Computed values

## PbZrO2Br2 [P4mm, tetragonal]
r²SCAN+rVV10 results
remark: doubtful
direction-averaged hole mass m_h (harmonic mean): 1.003 m₀

## MgCd3SSe3 [R3m, rhombohedral]
optB88-vdW results
direction-averaged hole mass m_h (harmonic mean): 0.274 m₀

## Cs2Ge2Cl3Br3 [Cm]
r²SCAN+D3(BJ) results
direction-averaged hole mass m_h (harmonic mean): 0.093 m₀

## BaSrZr2O6 [P4/mmm, tetragonal], +5.4% shear strain between [100] and [001]
optB88-vdW results
direction-averaged hole mass m_h (harmonic mean): 1.311 m₀